- a shorted capacitor of polar (Pca21) Hf0.5Zr0.5O2 (001) between Ti-ended TiN(111) electrodes, 8 cation planes thick, ordered alloy, rock-salt TiN strained to fit the film, abrupt single-domain model, polarization counted from cubic fluorite, with Ru in place of the metal of the electrode's first plane at its top interface: r²SCAN+rVV10 (remark: not checked against measurements) difference between the polarities in the two interfaces' mean electron barrier (polarized up minus down) 1.06 eV, energy difference between the polarities (polarized up minus down) -1.22 J/m², voltage on the top electrode that makes both polarities equally stable (to first order) 1.06 V